Simulation summary

LaFe₂Ge₂ (#139)
functional: MACE-MPA-0 (machine-learned potential)
lowest zone-center optical phonon frequency (negative if imaginary): 83.96 cm⁻¹

BiSI (bismuth sulfoiodide) (#12)
functional: r²SCAN+D3(BJ)
lowest zone-center optical phonon frequency (negative if imaginary): 41.71 cm⁻¹